First-principles data

crystal; symmetry; system; method; remark; theoretical band gap [eV]; measured
HgGe₂O₅; P1̄; -; HSE; -; 2.60; -
trigonal GeSb₄Te₇; -; +4.5% shear strain between [11-20] and [1-100]; HSE; -; 0.34; GeSb4Te7 (amorphous): optical gap = 0.5 eV (film, optical transmission)
ordered Mg₀.₅Cd₀.₂₅Zn₀.₂₅S; P3m1; P3m1 order with 10% unlike pairs; r2SCANh; -; 3.07; -
Sn₃S₃Se₂Te; P3m1; +1.6% biaxial strain in the (0001) plane, other dimensions held; HSE06+D3(BJ); -; 0.00; -
YLaMgO₄; Aem2; on the lattice of MgLaScO4; HSE; -; 5.53; -
In2ZrI6; P-31m; at 3 GPa; HSE; -; 0.59; -
Ta₂HgO₆; P4₂/mnm; +1.5% biaxial strain in the (001) plane; TM; -; 2.39; -
La2RhIn4Pb2; I4/mmm; on the lattice of La2RhIn4Ge2; r2SCAN+rVV10; -; 0.00; -
LiCa2AgP2; P-6m2; -; LC-ωPBE; -; 5.49; -
Sn₂Si₄GeC; Pm; +1.12% shear strain between [001] and [010]; HSE; -; 0.00; -
ordered Ta₀.₅Nb₀.₅W₂Mo; P4̄m2; -; GGA-PBEsol; -; 0.00; -
SnAgSb; P3m1; +0.5% biaxial strain in the (0001) plane; HSE; -; 0.00; -
CSe₂; Cmce; at 1.5 GPa; HSE; -; 2.14; -
ordered Ga₀.₈Al₀.₂P₀.₄As₀.₆; Imm2; -; HSE; -; 2.04; -
Li2OsRuF12; C2; -; r²SCAN; doubtful: a missing or small moment may come from starting with too little spin, or none; 0.00; -
TiSiC₂; P6₃mc; +1.5% uniaxial strain along [11-20]; GW (G₀W₀@PBE); -; 1.62; -